Simulation summary

DFT-PBEsol predicts that PbGeSO6 [P312, No. 149] has a static k value of 21.
DFT-PBEsol gives Si2CO6 [C2, No. 5] (+1% biaxial strain in the (001) plane) a static k value of 6.
GAM gives Cs2SiH6 [Fm-3m] a static k value of 6.
DFT-PBEsol predicts that Mg3ZnSTeSe2 [Amm2] (remark: doubtful) has a static k value of 9.
DFT-PBEsol gives GaSiO3 [P-31m, No. 162] a static k value of 8.
DFT-PBEsol gives CuGaClBr3 [P1, No. 1] a static k value of 6.
DFT-PBEsol predicts that CsHgInCl6 [P312, No. 149] has a static k value of 8.
DFT-PBEsol gives YMgAsO [P4/nmm, No. 129] (remark: doubtful) a static k value of 28.
When CaMgC2O6 (R-3) is measured, the static permittivity is 8 (dolomite). r2SCAN+D3(BJ) gives dolomite CaMgC2O6 a static k value of 7.
DFT-PBEsol predicts that BaSCl [C2/m] has a static k value of 11.
r2SCAN+D4 predicts that Cs2UO2Cl4 [C2/m] (+1.5% biaxial strain in the (001) plane) has a static k value of 6.
DFT-PBEsol gives Rb2KCu3As2 [R-3m, No. 166] a static k value of 13.